Calculated properties

- Cu2HfGa (Fm-3m): r2SCAN+rVV10 net magnetization 0.0 μB per atom
- Mn2 O8 P2 Sr1 (P-1, No. 2): r2SCAN+U net magnetization 0.0 μB per atom
- As8 In7 S32 V1 (I-4, No. 82): r2SCAN+rVV10 (remark: the magnetic order is undecided) net magnetization 0.0 μB per atom
- Pr2 Si4 Tb3 (Pnma, No. 62): DFT-r2SCAN (remark: 4f moments left out) net magnetization 0.1 μB per atom
- Hf3InN (Cmcm): DFT-PBEsol net magnetization 0.0 μB per atom
- B2 Co1 Fe1 (Pmn21, No. 31): DFT-r2SCAN net magnetization 0.3 μB per atom
- B8 Lu1 Rh8 Th1 (P-4m2, No. 115): DFT-r2SCAN net magnetization 0.0 μB per atom
- Mo1 Ti1 (Pm-3m, No. 221): DFT-r2SCAN net magnetization 0.0 μB per atom